DFT results

Formula & Case & Method & Remark & Result \\
\hline
amorphous In-Zn-O with In:Zn = 1:3 & Zn atom (bonded to 4 O; 2.26 Å from the defect) at interstitial H (charge -1; as a hydroxyl; nearest metals Zn at 2.2 Å, Zn at 2.3 Å, In at 2.5 Å, In at 2.6 Å and In at 2.6 Å) & HSE06 on r2SCAN geometries & such values missed their lab check; a learned potential made the glass; it may ionize in a larger cell; metals trap two of the electrons, and in HSE06 such forms are almost never as stable as charge +1; includes a lasting rearrangement of the glass & electric quadrupole interaction constant C_Q(⁶⁷Zn) 9.7 MHz \\
*Al(CH$_{3}$)Cl$_{2}$ → *Al(CH$_{3}$)Cl + *Cl over Ru(0001) & - & RPBE//rev-vdW-DF2 & a bond is so stretched that an adsorbate may be little more than its pieces; the path may not begin at the reactant's pose; no saddle, as the path falls straight to the products; the top lies below the separated reactants or products & top of the proposed energy profile, referenced to the adsorbed reactant -0.02 eV \\
isolated Ta adatom on O-terminated TiN(111) (a full O monolayer in place of the next N layer) & - & rev-vdW-DF2 & the same calculation in r2SCAN+rVV10 missed its lab check on metal adatoms; an idealized termination & ΔE$_{ads}$ from the free atom (negative = exothermic) -6.240 eV \\
CO adlayer on the Co/Si-terminated CoSi(100) surface & 1.17 nm² cell & rev-vdW-DF2 & not checked against measurements; at best metastable in rev-vdW-DF2; a forced packing, past saturation & mean adsorption energy per adsorbate at 14.5 per nm² (negative values mean binding) -0.76 eV \\
N_O defect in a-In-Ga-Zn-O with a cation ratio of In:Ga:Zn = 2:3:1 & at an O site originally bonded to Ga at 1.86 Å, Zn at 2.05 Å, In at 2.10 Å, In at 2.30 Å & HSE06 (relaxed in HSE06) & a learned potential made the glass; not checked against measurements, and a related check on crystals missed; the RPA puts such levels lower in energy; one site in one model & (-/+) charge transition level below the CBM 0.82 eV \\
CoCp(CO)2 adsorbed on amorphous Al2O3 with 7.2 OH per nm² & coverage 0.90 per nm², intact & r2SCAN+rVV10 & one small patch, and a learned potential made the glass; the surface is metastable, as it has a lower form & shortest O-Al bond length between adsorbate and surface 2.22 Å; maximum change in Co–C bond length upon adsorption 0.038 Å; largest change in C-C bond length on adsorption 0.034 Å; maximum change in C–O bond length upon adsorption 0.014 Å \\
one Cu atom on free-standing monolayer 1T-ZrS2 with one S vacancy in the upper face & - & RPBE on r2SCAN+rVV10 geometries & not checked against measurements & E$_{b}$(top→bottom) through the sheet, referenced to the landing site 1.55 eV; penetration barrier from below, relative to the landing site 1.41 eV \\
amorphous SiOCN with 11 at.% H (Si$_{40}$O$_{40}$N$_{18}$C$_{10}$H$_{14}$ model) & reaction Si-N + HF → Si-F + H-N of one molecule with one Si-N bond, at one 1.73 Å bond picked for a low transition state, with the attacked Si bonded to 2 O, 1 N and 1 C, and the leaving N to 3 Si at angles of 107° and 135° to the bond & r2SCAN on r2SCAN+rVV10 geometries & the same calculation in r2SCAN+rVV10 missed its lab check on reaction energies; the glass is a bond-switching model; the attacked bond doesn't fully break & energy change on reaction, starting from the free gas and the gas-free glass (negative when favoured) -0.05 eV \\